We ran BLYP+D3 on Cu2CaO4 [I4_1/a] (-1.5% biaxial strain in the (001) plane) (remark: doubtful) and found that its directionally averaged hole effective mass (harmonic mean) is 4.211 mₑ.
When Ga5AlN6 [P31m] (+2% uniaxial strain along [11-20], other dimensions held) is calculated with PBE, the directionally averaged hole effective mass (harmonic mean) is 0.434 mₑ, the ΔE vs. the undeformed cell is 4.538 meV per atom and the longitudinal stress in uniaxial tension (+) or compression (−) is 6.384 GPa.
When PbSbS2Br [C2/m] (+2% uniaxial strain along [100]) is calculated with PBEsol, the directionally averaged hole effective mass (harmonic mean) is 0.914 mₑ, the ΔE vs. the undeformed cell is 1.327 meV per atom and the longitudinal stress in uniaxial tension (+) or compression (−) is 0.776 GPa.
When PbTiO2Se [P4mm] is calculated with AM05, the directionally averaged hole effective mass (harmonic mean) is 0.561 mₑ.
When SnHfSr2O6 [P4/mbm] is calculated with PBE (remark: doubtful), the directionally averaged hole effective mass (harmonic mean) is 2.340 mₑ.
When Bi2Te3 [R-3m] (-2.25% biaxial strain in the (0001) plane) is calculated with PBE+D3(BJ), the directionally averaged hole effective mass (harmonic mean) is 0.060 mₑ, the ΔE vs. the undeformed cell is 7.472 meV per atom and the average in-plane stress (tensile positive) is -1.563 GPa. In the lab, unstrained Bi2Te3 (R-3m) shows a hole mass of 0.2 m_e (300 K).
We ran PBEsol on Ti2PbBaO6 [Pmm2] (+1% uniaxial strain along [001]) (remark: doubtful) and found that its directionally averaged hole effective mass (harmonic mean) is 0.886 mₑ.
When Zn7S4Se3 [R3m] (+0.8% biaxial strain in the (0001) plane) is calculated with r2SCAN, the directionally averaged hole effective mass (harmonic mean) is 0.423 mₑ, the ΔE vs. the undeformed cell is 1.094 meV per atom and the average in-plane stress (tensile positive) is 1.223 GPa.